Simulation summary

| Formula | System | Functional | Remark | Result |
|---|---|---|---|---|
| clean amorphous InGaZnO4 with adsorbed AsH3 | undissociated, 0.86 molecules/nm² | r2SCAN+rVV10 | one small patch, and a learned potential made the glass | shortest bond from adsorbate As to surface Zn 2.49 Å; largest change in As-H bond length on adsorption -0.023 Å |
| methylated a-SiO2 (SiOCH model) with 2.8 Si-CH3 and 1.4 OH per nm² | reaction O-H* + Si2Cl6 → O-SiCl3* + SiHCl3, surface cell area 1.45 nm² | r2SCAN+rVV10 | one patch of a glass that a learned potential made; the slab may have a lower form | length of the new Si-O bond in the product 1.60 Å |
| bare Ru(0001) facet | reaction WCl4* → WCl3* + Cl* (further dissociation; following WCl5 → WCl4* + Cl*; the grafted W is bonded to four Ru of the surface), 1.01 nm² supercell | RPBE//r2SCAN+rVV10 | not checked against measurements; its electronic state is in doubt | reaction energy -0.13 eV; reaction energy (to the product, at the best site found) -0.45 eV |
| SiMe3Cl adsorbed on fluorinated monoclinic HfO2(-111), with 18.3 F per nm² | coverage 0.76 per nm², intact | RPA@PBEsol//r2SCAN+rVV10 | not checked against measurements; the surface is metastable, as it has a lower form; a bond of the surface opens | adsorption energy (negative if bound) -0.64 eV |